Within PET-MAD-S 1.6 (machine-learned potential), RhAsS (Pca21) is found to have a formation energy of -0.75 eV per atom. Within PET-OMat-S (machine-learned potential), Zn5CdMgSe7 (R3m) is found to have a formation energy of -0.76 eV per atom. Within MACE-MPA-0 (machine-learned potential), K2SrMg2S4 (C2/m) is found to have a formation energy of -1.50 eV per atom. NiSr2Si3 (Pmm2) was studied in PBEsol, where its formation energy equals -0.53 eV per atom. Within optB88-vdW, VNbTaN3 (P-6) (remark: doubtful: it includes the strain energy of another functional's geometry) is found to have a formation energy of -1.22 eV per atom. YCaS2 (P4/mmm) was studied in r2SCAN, where its formation energy equals -2.38 eV per atom. Measurements on As2SO6 (phase not stated) find a formation enthalpy of -1194.3 kJ/mol (298.15 K). As2SO6 (C2/c) was studied in HSE06 (remark: doubtful: it includes the strain energy of another functional's geometry), where its formation energy equals -1.19 eV per atom. Within r2SCAN, Ga3ZrHf5N3 (Cm) is found to have a formation energy of -1.20 eV per atom. ScIrCoIn (F-43m) was studied in rSCAN (remark: doubtful: it includes the strain energy of another functional's geometry), where its formation energy equals -0.47 eV per atom. hafnium germanate (I-4m2) was studied in SevenNet-0 (machine-learned potential), where its formation energy equals -2.52 eV per atom. Within HSE06, Fr2K2OBr2 (I4/mmm) is found to have a formation energy of -1.53 eV per atom. Within LDA, ordered Ca4NBiTe0.5Se0.5 (Amm2) (remark: doubtful: it includes the strain energy of another functional's geometry) is found to have a formation energy of -1.37 eV per atom.